Computed values

| formula | space group | theory | average distance from the S site to its 4 nearest neighbors [angstrom] |
|---|---|---|---|
| MgCdHgZnS4 | No. 6 | HSE06 | 2.479 |
| MgZn5CdS7 | No. 8 | HSE06 | 2.393 |